Computed values

Compound, System, Functional, Remark, Result
a-SiO2 slab with 4.1 surface OH per nm², "reaction O-[C3H9Si]* + Ta(NMe2)5 → O-Ta(NMe2)4* + [C3H9Si]NMe2 (Ta(NMe2)5 = pentakis(dimethylamido)tantalum) at a full inhibitor layer of (dimethylamino)trimethylsilane (bound by SiMe3(NMe2) + H* → SiC3H9* + C2H7N; 2.8 per nm²), less one molecule per cell,, 1.45 nm² periodic slab model", r²SCAN+rVV10, not checked against measurements; a higher saddle may lie on the way; one patch of a glass that a learned potential made; the slab has a lower form, transition-state energy (relative to the separated reactants) 2.16 eV; activation barrier (from the adsorbed state) 2.86 eV
"Ru (0001), bare", "reaction HfCp2Cl2 → Hf(C5H5)2Cl* + Cl* (HfCp2Cl2 = dichlorobis(cyclopentadienyl)hafnium) at a full inhibitor layer of aniline (bound by aniline → C6H6N* + ½ H2; 1.9 per nm²), less one molecule per cell,, 1.57 nm² periodic slab model", rev-vdW-DF2//r²SCAN+rVV10, not checked against measurements; an unconfirmed saddle, "transition-state energy (relative to the separated reactants) -1.26 eV; activation barrier (from the adsorbed state) 0.04 eV; shift of the transition-state energy by the inhibitor (inhibited less uninhibited surface, each at its best site) 0.46 eV"